crystal & space group & functional & MLIP-predicted lowest ω_opt(Γ) (< 0 if imaginary) [1/cm] & maximum phonon frequency at Γ from a machine-learned interatomic potential (no NAC) [1/cm] & MLIP-predicted frequency of the softest cell-doubling mode (negative for an unstable mode) [1/cm] & largest imaginary phonon frequency from a machine-learning potential (given as negative, 0 if none) [1/cm] & maximum phonon frequency (machine-learning potential) [1/cm] & average phonon frequency from a machine-learning interatomic potential [1/cm] \\
\hline
BaPt5In2 & No. 58 & PET-MAD, harmonic, on a structure that the potential relaxed and DFT didn't & 32 & 179 & 21 & 0 & 187 & 102 \\